Computed values

1. Ti6YCl16 (P-3m1, No. 164), double counting: following, kelvin: 600: PBEsol+DMFT at 600 K, paramagnetic PM-state E_gap (DMFT) 0.0 eV, mass enhancement m*/m from DFT+DMFT 1.9, Sommerfeld constant per formula unit calculated within DMFT 108.2 mJ/(mol K²), largest long-lived local moment along one axis in paramagnetic DMFT 0.6 μ_B, largest DMFT instantaneous on-site magnetic moment (z component) 1.57 μ_B
2. Mn2CuF6 (P-1, No. 2): r2SCAN+U highest magnetic moment on any atom 4.29 μ_B, saturation magnetisation μ_0M_s 0.94 T, FM stabilisation energy against the most favourable competing order -41 meV per magnetic atom
3. Al2Au2Th (P4/nmm, No. 129): r²SCAN cell volume per atom 20.1 Å³/atom
4. CoYCsS3 (Cmcm, No. 63): r2SCAN+rVV10 highest magnetic moment on any atom 2.26 μ_B, saturation magnetisation μ_0M_s 0.00 T, FM stabilisation energy against the most favourable competing order -46 meV per magnetic atom